* surface reaction CHC(O)O_ads → CC(O)O_ads + H_ads on single-crystal Mo(110): optB88-vdW//rev-vdW-DF2 (remark: not checked against measurements) ΔE_r (each adsorbed species calculated separately) -0.22 eV
* reaction H2* → 2 H* on Si-terminated ZrSi2(021) (axes c < a < b): r2SCAN+rVV10//rev-vdW-DF2 (remark: not checked against measurements) ΔE_r (each adsorbed species calculated separately) -1.15 eV